Simulation summary

Calculations on a Zn atom (neighbours O at 1.94, 1.97, 1.97 and 1.99 Å; nearest metal Zn at 2.76 Å; 2.33 Å from the defect) at interstitial H (charge +1; as a hydroxyl; nearest metals Zn at 2.3 Å, Zn at 2.3 Å, Zn at 2.6 Å, Zn at 2.6 Å and Zn at 2.7 Å) in a-InZnO (In:Zn = 1:5) with HSE06 ΔSCF on r²SCAN geometries (remark: not checked against measurements; a learned potential made the glass; without the cell's charged background, about 0.2 eV higher per unit of positive charge) yield a Zn 2p chemical shift in binding energy, referenced to the average of all Zn sites in the defect-free film of -0.23 eV.
With r2SCAN meta-GGA, we obtain for an O atom (neighbours Ga at 1.87 Å (which has 4 O), Zn at 2.01 Å (5 O), In at 2.16 Å (5 O); 2.61 Å from the defect) at interstitial H (charge -1; as H on metal; nearest metals Zn at 1.6 Å, Ga at 1.8 Å, In at 2.8 Å, In at 3.1 Å and In at 3.3 Å) in a-InGaZnO (In:Ga:Zn = 2:1:2) (remark: such values missed their lab check; a learned potential made the glass; usually not the lowest form at this charge) a NQCC C_Q for ¹⁷O of -4.49 MHz and an EFG asymmetry parameter η of 0.89.
Calculations on the reaction HCN* → CH* + N* on Si-terminated NbSi2(10-12) precovered with 3.9 Si per nm² (1.53 nm² cell) with optB88-vdW//rev-vdW-DF2 (remark: the same calculation in rev-vdW-DF2 missed its lab check on clean surfaces' barriers; the surface itself rearranges; an adsorbed state may be short-lived; the search may have missed a lower arrangement of the layer) yield a reverse activation barrier from the separately adsorbed products of 2.13 eV.
With ωB97X-D3(BJ), we obtain for the product complex of the gas-phase abstraction MoHCp(CO)3 + O → MoCp(CO)3 + OH (2S+1 = 3) a ΔS(298 K, 1 bar) relative to separated reactants of -92.8 J/(mol K), a Mo···O separation in the additional bonding contact between the reactants of 1.99 Å, a Mo-O Mayer bond order (extra bond between the reactants) of 0.97, a Σq_Hirshfeld (atoms of reactant 1) of 0.41 e and an excess of spin-up over spin-down electrons on the first reactant's atoms of 1.83.